DFT results

Compound, Case, Method, Remark, "Ge 3d5/2 core-level binding energy (CLBE, from the surface's pre-adsorption vacuum level, aligned to one measured peak) [eV]", Ge 3d5/2 CLS relative to the substrate component [eV]
"Ge(100)-p(2×2) (clean, buckled dimers)", "surface Ge atom (bonded to 3 Ge, and to C of the adsorbate; 0.5 Å below the adsorbate-free surface's top heavy atom) beside intact adsorbed MgCp2, coverage 0.78 per nm²", PBEsol ΔSCF on r²SCAN+rVV10 geometries, "its lab check passed, but had no case like this; partly dissociated, with a bond stretched by over 18%; a 3p hole stands in for the 3d one", 33.93, 0.11